With DFT-HSE06, we obtain for SnGe₄CSi₁₄ (No. 1) (remark: doubtful: it includes the strain energy of another functional's geometry) an energy of mixing from Ge2CSi7 and SnGe2Si7 in the P1 structure of 3.437 meV/atom.